Calculated properties

Formula; Symmetry; System; Functional; Remark; Work function [eV]
WMo4S4Se6; -; arsenic substituting for sulfur (As(S)) (site 4 of 4) in a sheet, dopant: As, 25%; TASK; doubtful; 5.70
MnFe4PtNi4; P4mm; (110) surface, 3.6 Å film; HSE06; -; 4.43
tetragonal germanium monophosphide; #107; (110) surface, film 7.5 angstroms in thickness; BEEF-vdW; -; 4.84
Ag2Al; #8; (010) surface, film 8.7 angstroms in thickness; LDA; -; 4.28
Ni4Cu3Al; #139; (100) surface, film 7.2 angstroms in thickness; N12; -; 4.41
Sr2AgGa; #123; (110) surface, film 5.4 angstroms in thickness; PBEsol; -; 2.61
YPd2Sb; -; (11-20) slab, thickness: approx. 11 Å, indexing: ordered cell, substitution: Ag for outermost Pd; PBEsol; -; 4.31
MgSc3Au2; #123; (110) surface, film 9.7 angstroms in thickness; MS-B86bl; -; 3.71
TiCrIrZn; #216; (110) surface, film 4.3 angstroms in thickness; PBEsol; -; 4.33
SnGe5; #11; (001) surface, slab thickness 10.1 Å, H-passivated; LDA; -; 4.50
HfTiSi; #129; (001) surface, film 14.5 angstroms in thickness; PBEsol; -; 3.44
FeCo4Al3; #123; (110) surface, film 6.0 angstroms in thickness; r2SCAN; doubtful; 4.93